Calculations on a neutral Si vacancy in TaNb2Si2 (space group P4/mbm) (30-atom cell, from the pure elements) with r2SCAN+D3(BJ)+SOC yield a defect formation energy of 2.28 eV. With SCAN, we obtain for a neutral Ga-site vacancy (site 3 of 4) in monoclinic AlGa4InSb6 (space group Pm) (vs. pure elements, 24 atoms/cell) (remark: doubtful: it includes the strain energy of another functional's geometry) a defect formation energy of 2.26 eV. Calculations on the neutral H interstitial in hexagonal Ag2Mg3Sr (space group P6/mmm) (vs. pure elements, 36 atoms/cell) with MACE-MPA-0 (machine-learned potential) yield a defect formation energy of -0.45 eV. Calculations on neutral antisite Sb on the In sublattice in orthorhombic Ga3InP3Sb (space group Pmm2) (vs. pure elements, 32 atoms/cell) with DFT (LDA) (remark: doubtful: it includes the strain energy of another functional's geometry) yield a defect formation energy of 1.38 eV. With DFT-r2SCAN, we obtain for a neutral Hg-on-Zn antisite in Cd2HgZnS4 (space group Pmm2) (32-atom cell, from the pure elements) a defect formation energy of 1.50 eV. With DFT-r2SCAN, we obtain for the neutral S self-interstitial in trigonal TaHfSSe3 (space group P3m1) (vs. pure elements, 24 atoms/cell) (remark: doubtful: it includes the strain energy of another functional's geometry) a defect formation energy of 1.19 eV. Calculations on a neutral Pt-on-Rh antisite in CdPtRh2O6 (space group Cmmm) (30-atom cell, from the pure elements) with optB88-vdW (remark: doubtful: it includes the strain energy of another functional's geometry) yield a defect formation energy of 0.60 eV. With DFT-r2SCAN, we obtain for the neutral Ge self-interstitial in monoclinic Rh2YLaGe4 (space group C2/m) (vs. pure elements, 32 atoms/cell) a defect formation energy of 0.95 eV. With WC, we obtain for a neutral In vacancy (site 2 of 2) in MgIn2Po4 (space group I-4) (35-atom cell, from the pure elements) (remark: doubtful: it includes the strain energy of another functional's geometry) a defect formation energy of 2.00 eV. Calculations on the neutral H interstitial in tetragonal LiFrPo (space group P4/nmm) (vs. pure elements, 24 atoms/cell) with DFT-HSE06 (remark: doubtful: it includes the strain energy of another functional's geometry) yield a defect formation energy of 2.18 eV. With DFT-HSE06, we obtain for a neutral Ba vacancy in Ba4CaF10 (space group I4/m) (30-atom cell, from the pure elements) a defect formation energy of 13.73 eV. Calculations on a neutral Sc vacancy (next to 2 C and 1 O) in Sc8C3Se4O (space group R-3m) (32-atom cell, from the pure elements) with r2SCAN+SOC (remark: doubtful: it includes the strain energy of another functional's geometry) yield a defect formation energy of 3.46 eV. Calculations on a neutral Ca interstitial in CaFeB (space group P4/nmm) (24-atom cell, from the pure elements) with DFT-PBEsol yield a defect formation energy of 2.71 eV. With DFT-PBEsol, we obtain for a neutral Cl interstitial in K3YCl6 (space group R-3) (30-atom cell, from the pure elements) (remark: doubtful: the cell, or its vacuum, may be too small for this result) a defect formation energy of 0.66 eV. Calculations on a neutral Ta-site vacancy (site 2 of 4) in triclinic ordered Ta1.6Nb0.4C (space group P-1) (vs. pure elements, 30 atoms/cell) with DFT-HSE06 (remark: doubtful: it includes the strain energy of another functional's geometry) yield a defect formation energy of 5.95 eV. Calculations on a neutral Ni-on-Pt antisite (site 2 of 2) in MnFePt2Ni12 (space group P4/mmm) (32-atom cell, from the pure elements) with SOGGA11 (remark: doubtful: it includes the strain energy of another functional's geometry) yield a defect formation energy of -0.07 eV. With DFT-r2SCAN, we obtain for a neutral Nb-site vacancy (next to 4 Mo and 4 Nb) in tetragonal MoNb3 (space group P4/mmm) (32-site supercell, μ_Mo at the Mo-rich limit) a defect formation energy of 3.46 eV. Calculations on a neutral Ga-site vacancy (next to 2 Ca, 8 Ga and 2 Ni) in orthorhombic Ga4NiCa (space group Pmma) (vs. pure elements, 24 atoms/cell) with DFT-PBEsol yield a defect formation energy of 0.33 eV. With MACE-MPA-0 (machine-learned potential), we obtain for a neutral Cd vacancy (next to 2 S and 2 Te) in Cd4STe3 (space group P-4m2) (32-atom cell, from the pure elements) a defect formation energy of 1.74 eV. With GAM, we obtain for a neutral In-site vacancy (site 4 of 6) in monoclinic In6P3AsSb2 (space group Pm) (vs. pure elements, 24 atoms/cell) (remark: doubtful: it includes the strain energy of another functional's geometry) a defect formation energy of 2.18 eV. Calculations on a neutral Cd-site vacancy in monoclinic SnCd2Pb2Se5 (space group C2/m) (vs. pure elements, 30 atoms/cell) with PET-OMat-S (machine-learned potential) yield a defect formation energy of 1.06 eV. With DFT-PBEsol, we obtain for a neutral W-site vacancy (site 3 of 3) in orthorhombic MoW3Nb2C6 (space group Pmm2) (vs. pure elements, 48 atoms/cell) a defect formation energy of 5.89 eV. With DFT (LDA), we obtain for the neutral Si self-interstitial in orthorhombic Rb2SiAs2 (space group Ibam) (vs. pure elements, 30 atoms/cell) (remark: doubtful: it includes the strain energy of another functional's geometry) a defect formation energy of 1.52 eV. Calculations on a neutral Si-site vacancy (site 4 of 4) in monoclinic TiSi4C5 (space group Cm) (vs. pure elements, 30 atoms/cell) with MACE-MPA-0 (machine-learned potential) yield a defect formation energy of 5.89 eV.